First-principles data

With DFT (LDA), we obtain for monoclinic ZrMgK2SeS3 (space group Pm, monoclinic) (remark: doubtful: it includes the strain energy of another functional's geometry) an energy of mixing from K2MgZrS4 and K2MgZrSe4 in the P2/m structure of 1.268 meV/atom.
With DFT-PBEsol, we obtain for the point defect Sc(Mg)⁰ (next to 8 Mg and 4 Sc) in tetragonal Sc4Mg5 (space group I4/mmm, tetragonal) (27 atoms per supercell) (remark: doubtful: the average over energy may be far from the value at the Fermi level itself, and can even change the other way) a density of states within about 0.4 eV of the Fermi level of 1.119 states/eV per atom.
With HSE03, we obtain for tetragonal NiCoLa2N (space group P4/mmm, tetragonal) a theoretical band gap of 0.00 eV.
With DFT-HSE06, we obtain for Pb substituting for Ga in Sc2ZnGa (space group P4/mmm) (1 in 8) (remark: doubtful: it includes the strain energy of another functional's geometry) a substitution energy of 0.73 eV.
Calculations on the point defect Bi(Si) in monoclinic HfCaSiO5 (space group C2/c, monoclinic) (substitution level 1/4) with DFT-PBEsol yield a net spin moment of the cell of 1 μB and a largest spin moment on one atom of 0.240 μB.
Calculations on W substituting for Ge in stannite Cu2ZnGeS4 (space group I-42m) (1 in 4) with r2SCAN+D3(BJ)-ATM yield a net spin moment of the cell of 2 μB.
With PET-OMAD-S (machine-learned potential), we obtain for the (11-20) surface of Nb2CSi (space group P63/mmc) (6.4 Å film) a surface energy of 2.56 J/m2.
With OFR2, we obtain for the point defect Ag(Au) (site 2 of 3) in tetragonal CuAu4Sr2Si3 (space group P-4m2, tetragonal) (substitution level 1/12) (remark: doubtful: it includes the strain energy of another functional's geometry) a substitution energy of 0.46 eV.
With DFT-r2SCAN, we obtain for the point defect O(i)⁰ in tetragonal PtRh3 (space group I4/mmm, tetragonal) (platinum-rich, 32 atoms/cell) a formation energy of 1.42 eV.
Calculations on trigonal NaKRb3CsAs2 (space group P3m1, trigonal) with MS1 (remark: doubtful: it includes the strain energy of another functional's geometry) yield a formation energy of -0.32 eV/atom.
With DFT-r2SCAN, we obtain for orthorhombic RhNi3La2Ge4 (space group C222, orthorhombic) a lattice constant a of 5.911 Å, a lattice constant b of 5.958 Å and a lattice constant c of 9.882 Å.
With SevenNet-0 (machine-learned potential), we obtain for the point defect Zr(Co)⁰ in monoclinic In5Co2Zr2Hf2 (space group P2/m, monoclinic) (33-atom supercell, referenced to the pure elements) a formation energy of 2.24 eV.